Simulation summary

crystal; space group; case; theory; remark; ³⁵Cl principal hyperfine coupling constant of smallest magnitude [MHz]; chlorine-35 hyperfine interaction principal value of second-largest magnitude [MHz]; largest-magnitude principal component of A(³⁵Cl) [MHz]
4H-SiC; P63mc; Cl on C's site next to vanadium (V, which isn't a vacancy) on Si's site, 4H polytype, charge -1, spin 3/2, on the hexagonal site of C and the hexagonal site of Si, about Cs symmetry, nucleus: Cl with 2 Si at 2.19 to 2.20 Å and 1 V at 2.34 Å, part of the defect, 2.34 Å from the atom with the most spin; HSE06; "the isotropic part lacks core polarization; in a test radical the isotropic part was over 25% off the all-electron value"; 5.88; 6.16; 7.67